First-principles data

When an O atom (bonded to 1 In, 1 Ga and 2 Zn; 3.23 Å from the defect) at an O vacancy (charge +2; the missing O was bonded to 1 In and 2 Ga; nearest metals Ga at 2.4 Å, Zn at 2.7 Å, Ga at 2.7 Å, In at 2.8 Å and Zn at 2.8 Å) in non-crystalline InGaZnO4 formed by cooling at 3 kelvin per picosecond is calculated with r2SCAN meta-GGA (remark: not checked against measurements; a learned potential made the glass; without the cell's charged background, about 0.2 eV higher per unit of positive charge; with the core hole its sign may differ), the initial-state O 1s core-level shift (CLS) from the mean O binding energy in the defect-free film is 0.50 eV and the O 1s binding energy shift in the initial-state approximation, relative to the same atom without the defect is 0.04 eV.